First-principles data

BaNiRuO6 (C2) | r2SCAN+U | formation energy relative to the convex hull 85 meV per atom | density 5.13 g cm⁻³
Ba(H2PO2)2 (Ccce) | r2SCAN+rVV10 and r2SCAN | position of the strongest infrared absorption band 1146 cm^-1 | integrated intensity of the strongest infrared absorption band 792 km/mol | total infrared intensity 4497 km/mol | highest polar longitudinal optical phonon frequency 2429 cm^-1
CsCl-type CaHg (Pm-3m) | PBEsol + spin-orbit coupling | SC transition temperature (mu star = 0.10) 0.32 K | SC transition temperature (mu star = 0.16) 0.00 K
clinopyroxene-type lithium metavanadate, p-type conduction | HSE06 + spin-orbit coupling (remark: The holes are so heavy that they may hop rather than move in bands, which the calculation assumes) | Seebeck coefficient α for a doping density of 1e+18/cm³ at 600 K 830 μV K⁻¹ | Seebeck coefficient α for a doping density of 1e+19/cm³ at 600 K 631 μV K⁻¹ | Seebeck coefficient α for a doping density of 1e+20/cm³ at 600 K 433 μV K⁻¹ | Seebeck coefficient α for a doping density of 1e+21/cm³ at 600 K 235 μV K⁻¹
α-tin monosulfide, at 300 K | r2SCAN+rVV10 | heat-carrier mean free path (median) 13 nm | median group velocity of heat-carrying phonons 1.6 km s⁻¹ | median lifetime of the phonons responsible for heat conduction 8.2 ps
LiNbO3-type magnesium metastannate | DFT-r2SCAN | ordinary refractive index 1.937 | refractive index for light polarized along the c axis 1.931
Na3ScBr6 (P-31c) | r2SCAN+rVV10 | vibrational free energy F_vib at T = 50 K 21 meV per atom | vibrational free energy F_vib at T = 100 K 14 meV per atom | vibrational free energy F_vib at T = 200 K -13 meV per atom | vibrational free energy F_vib at T = 298 K -52 meV per atom | vibrational free energy F_vib at T = 600 K -215 meV per atom | vibrational free energy F_vib at T = 1000 K -491 meV per atom
Cd4ZnS5 (R3m), holes | HSE06 + spin-orbit coupling | Seebeck coefficient α for a doping density of 1e+18/cm³ at 900 K 723 μV K⁻¹ | Seebeck coefficient α for a doping density of 1e+19/cm³ at 900 K 525 μV K⁻¹ | Seebeck coefficient α for a doping density of 1e+20/cm³ at 900 K 331 μV K⁻¹ | Seebeck coefficient α for a doping density of 1e+21/cm³ at 900 K 159 μV K⁻¹
Ba1 O7 Ti2 Zn2 (Imm2) | DFT-r2SCAN | position of the strongest infrared absorption band 274 cm^-1 | integrated intensity of the strongest infrared absorption band 4325 km/mol | total infrared intensity 13999 km/mol | highest polar longitudinal optical phonon frequency 814 cm^-1
Eu1 N7 Si4 Y1 (P63mc) | DFT-r2SCAN (remark: has imaginary modes) | softest phonon mode frequency (negative if unstable) -92 cm^-1 | high-frequency edge of the phonon DOS 1062 cm^-1 | highest long-wavelength LO phonon frequency ωLO 1062 cm^-1
Mo2N (P63/mmc) | DFT-r2SCAN (remark: In frozen waves, with the same functional and other k-points, the mode nearest to the one at 31i cm⁻¹ lies at 11, so that frequency is doubtful) | pressure shift rate of the highest-frequency vibrational mode 3.4 cm-1/GPa | γi of the highest-frequency mode 1.95 | minimum phonon Gruneisen parameter with a low-frequency cutoff of 50 cm-1 1.22 | bulk modulus B 322 GPa [observed: Mo2N (phase not stated): bulk modulus 301 GPa]
Ni4 Sb4 Ti1 Zr2 (I-42m) | DFT-r2SCAN | high-frequency edge of the phonon DOS 271 cm^-1 | highest long-wavelength LO phonon frequency ωLO 271 cm^-1 | average phonon frequency ⟨ω⟩ 179 cm^-1 | Debye temperature ΘD based on the mean phonon frequency ⟨ω⟩ 344 K | largest phonon band gap 0 cm^-1 | zero-point energy (ZPE) 33.3 meV per atom